Computed values

Q: What does PET-MAD-S 1.6 (machine-learned potential) give for Ag3Ge in Pmmn?
A: The θD from the mean sound velocity is 180.7 K.

Task: estimate the HSE06 result for Al2In4P3Sb2As in R3, no. 146 ((10-10) plane strained biaxially by -1.5%).
Answer: computed direct band gap 0.489 eV, strain energy 4.809 meV/atom and ⟨σ∥⟩ (tension positive) -1.877 GPa

Q: What does r2SCAN give for Sc2IrCoGa4 in Amm2 (-1% biaxial strain in the (001) plane)?
A: The longest center-to-vertex distance in the Ir coordination polyhedron is 2.892 Å and the strain along the (001) plane normal is 0.902 %.

Q: What does HSE06 give for Zn2Cd2Se3Te in C2, no. 5 (+1% biaxial strain parallel to (001), zero out-of-plane strain)?
A: The effective mass of electrons is 0.11 m_e.

Task: estimate the MACE-MPA-0 (machine-learned potential) result for IrTiHf2O8 in C2/m, no. 12 (-4.5% biaxial strain parallel to (001), zero out-of-plane strain).
Answer: strain energy 72.74 meV/atom and ⟨σ∥⟩ (tension positive) -20.86 GPa

Task: estimate the MACE-MPA-0 (machine-learned potential) result for Co2Fe3Rh2Ir in Fmmm, no. 69.
Answer: formation energy per atom 0.0 eV atom⁻¹

Q: What does MACE-MPA-0 (machine-learned potential) give for IrZr6Sb2 in P-62m, no. 189?
A: The arithmetic mean of the Voigt and Reuss shear moduli is 52.55 GPa, the aggregate Young's modulus Y (VRH) is 136.8 GPa, the C11 is 185.6 GPa, the C12 is 97.14 GPa, the C13 is 83.22 GPa and the C33 is 146.9 GPa.

Q: What does HSE06 give for Zn4Hg3CdSe8 in P3m1, no. 156 ((10-10) plane strained biaxially by +0.8%)?
A: The computed band gap is 0.6 eV.

Q: What does SevenNet-l3i5 (machine-learned potential) give for TlCs3F4 in R3m, no. 160?
A: The lowest ω_opt(Γ) (< 0 if imaginary) is 37.95 1/cm.

Q: What does HSE06 give for Re2Ca3O7 in I4/mmm, no. 139?
A: The computed band gap is 0.0 eV.

Task: estimate the DSH result for Ba2La2O5 in P4/mmm.
Answer: computed direct band gap 4.426 eV

Q: What does MACE-MPA-0 (machine-learned potential) give for InTi4As3 in P6_3/mmc, no. 194 (remark: without LO-TO splitting)?
A: The maximum zone-center phonon frequency (no LO-TO splitting) is 256 1/cm.

Q: What does HSE06 give for ZrGe2 in P6/mmm, no. 191 (remark: doubtful: it includes the strain energy of another functional's geometry)?
A: The formation energy per atom is -0.1 eV atom⁻¹.

Task: estimate the MS1 result for Ta5Mn4Ni in P4/mmm.
Answer: density of electronic states g(E) within roughly 0.2 eV on either side of the Fermi level 0.602 states/eV per atom

Task: estimate the SevenNet-l3i5 (machine-learned potential) result for Al2CuRh4Cr in P4/mmm, no. 123.
Answer: B0 214 GPa

Q: What does PET-OMat-S (machine-learned potential) give for Tl2SeCl4Br2 in I4/mmm (+1.5% biaxial strain in the (001) plane)?
A: The strain energy is 0.751 meV/atom and the ⟨σ∥⟩ (tension positive) is 0.252 GPa.

Q: What does PBEsol give for NiBaF6 in R-3m, no. 166 ((0001) plane strained biaxially by +4.5%) (remark: doubtful)?
A: The directionally averaged hole effective mass (harmonic mean) is 6.437 m_e.

Q: What does GAM give for Cu4Ni3Rh in I4/mmm, no. 139 (15 GPa)?
A: The computed band gap is 0.0 eV.

Task: estimate the optB88-vdW result for TiSi3O8 in P2/m, no. 10 ((001) plane strained biaxially by +0.5%).
Answer: computed band gap 1.2 eV

Task: estimate the r2SCAN-L result for WV3Ta4 in P4/mmm, no. 123.
Answer: density of electronic states g(E) within roughly 0.2 eV on either side of the Fermi level 1.488 states/eV per atom

Q: What does SOGGA give for Nb4Hf3N7 in C2/m, no. 12?
A: The density of electronic states g(E) within roughly 0.4 eV on either side of the Fermi level is 0.289 states/eV per atom.

Q: What does MS1 give for orthorhombic CoMnSi in Pnma, no. 62 ((001) plane strained biaxially by +3%)?
A: The magnetization M is 1.3 Bohr magnetons per atom.

Q: What does PBEsol give for Ga5N2Sb3 in Cm, no. 8?
A: The V/N is 20 Å3/atom.

Task: estimate the HSE06 result for Zr2La2O7 pyrochlore (6 GPa).
Answer: computed direct band gap 5.647 eV